CaTiP2O6 [P-1]; r2SCAN+U; E_form: -2.80 eV atom⁻¹